First-principles data

Compound	Space group	Theory	Remark	ΔE_mix vs. P4̄3m CuGaC₄N₄ and P4̄3m CuGaC₄P₄ [meV atom⁻¹]
CuGaC₄PN₃	R3m	r2SCAN	doubtful: the cell and its end members may not have kept one structure	-33.15
CuGaC4P2N2	Cmm2	PBEsol	doubtful: the cell and its end members may not have kept one structure	-37.07